Calculated properties

RuNi2Cu in P-6m2, -0.5% biaxial strain in the (11-20) plane by PET-OMat-S (machine-learned potential) → lowest optical phonon frequency at Γ (imaginary shown as negative) 95.53 cm^-1
CaAg4Sb2 in R-3m by N12-SX → DOS within ~0.2 eV of E_F 0.136 states/eV per atom